Computed values

| compound | symmetry | system | theory | result |
|---|---|---|---|---|
| LaCoZn(101̄0) | P6̄2m, no. 189 | film thickness 18.2 Å | DFT (r2SCAN) | mean distance to the nearest neighbour 2.603 Å; distance between the film's outermost nuclei 17.05 Å; shortest distance between two atoms 2.461 Å |
| Hf₂V₃Fe(101̄0) | P6₃/mmc, no. 194 | film thickness 8.9 Å | DFT (r2SCAN) | mean distance to the nearest neighbour 2.575 Å; distance between the film's outermost nuclei 7.324 Å; shortest distance between two atoms 2.393 Å |
| AgAlO₂ | - | (100) slab, about 11 Å thick, with sodium in place of the outermost silver | DFT (PBEsol) | mean distance to the nearest neighbour 1.859 Å; height between the outermost atoms 9.283 Å; distance from a replaced site to the nearest atom of the rest of the film 2.147 Å |
| Pb3Sn2S4Se | I4mm | (110) surface, 11.7 Å film | DFT (PBEsol) | mean distance to the nearest neighbour 2.695 Å; distance between the film's outermost nuclei 8.821 Å; shortest distance between two atoms 2.568 Å |
| In2GaN3 | P-3m1 | (10-10) surface, 5.5 Å film | DFT (r2SCAN) | mean distance to the nearest neighbour 2.090 Å; distance between the film's outermost nuclei 4.460 Å; shortest distance between two atoms 1.961 Å |
| SrGaSi | P-6m2 | (11-20) surface, 16.6 Å film | DFT (r2SCAN) | mean distance to the nearest neighbour 2.729 Å; distance between the film's outermost nuclei 15.37 Å; shortest distance between two atoms 2.386 Å |
| U₂CrN₃(010) | Immm, no. 71 | film thickness 3.7 Å | DFT (PBEsol) | mean distance to the nearest neighbour 2.115 Å; distance between the film's outermost nuclei 2.374 Å; shortest distance between two atoms 2.054 Å |
| BaLa₂Pt(112̄0) | R3̄m, no. 166 | film thickness 4.2 Å | DFT (r2SCAN) | mean distance to the nearest neighbour 3.197 Å; distance between the film's outermost nuclei 2.777 Å; shortest distance between two atoms 2.781 Å |
| InGa₂As₂Sb(100) | I4̄m2, no. 119 | film thickness 4.2 Å | DFT (r2SCAN) | mean distance to the nearest neighbour 2.489 Å; distance between the film's outermost nuclei 3.221 Å; shortest distance between two atoms 2.391 Å |
| KScSeTe | R3m | (11-20) surface, 4.1 Å film | hybrid DFT (HSE06) | mean distance to the nearest neighbour 2.838 Å; distance between the film's outermost nuclei 2.792 Å; shortest distance between two atoms 2.563 Å |
| AuAgIn | I4mm | (100) surface, 10.7 Å film | DFT (r2SCAN) | mean distance to the nearest neighbour 2.861 Å; distance between the film's outermost nuclei 9.254 Å; shortest distance between two atoms 2.837 Å |
| SrTe | P63/mmc | (10-10) surface, 15.9 Å film | hybrid DFT (HSE06) | mean distance to the nearest neighbour 3.303 Å; distance between the film's outermost nuclei 14.42 Å; shortest distance between two atoms 3.241 Å |
| La₂Sc₂Ge₂N(100) | I4/mmm, no. 139 | film thickness 4.4 Å | DFT (r2SCAN) | mean distance to the nearest neighbour 2.481 Å; distance between the film's outermost nuclei 2.473 Å; shortest distance between two atoms 2.123 Å |
| MoO₂ | - | (110) slab, about 10 Å thick, with sulfur in place of the outermost oxygen | DFT (PBEsol) | mean distance to the nearest neighbour 1.998 Å; height between the outermost atoms 11.10 Å; distance from a replaced site to the nearest atom of the rest of the film 2.398 Å |
| Li₂SrGeS₄(100) | I4̄2m, no. 121 | film thickness 6.5 Å | DFT (PBEsol) | mean distance to the nearest neighbour 2.346 Å; distance between the film's outermost nuclei 6.087 Å; shortest distance between two atoms 2.187 Å |
| CuIrS₂ | - | (112̄0) slab, slab thickness of about 14 Å, indexed in the ordered cell, Ir atoms nearest the surface replaced with Ti | DFT (PBEsol) | mean distance to the nearest neighbour 2.183 Å; height between the outermost atoms 12.48 Å; distance from a replaced site to the nearest atom of the rest of the film 2.256 Å |